We ran r2SCAN+rVV10 with PBEsol's Born charges and ε∞ on rutile TiO2 with 1 Al for Ti and 1 interstitial H in 8 formula units (lowest arrangement found, (110) film at +2% biaxial strain, space group P1, the ideal rutile cell's axes a ≤ b, single domain at 0 K and fixed strain) (remark: this method missed its lab check; the cell is polar, so this may be a frozen ferroelectric's response; undoped rutile TiO2 comes out much too soft) and found that its mean static permittivity is 241, its static permittivity normal to the film is 104, its static permittivity along a is 113, its static permittivity along b is 116 and its static permittivity along c is 493.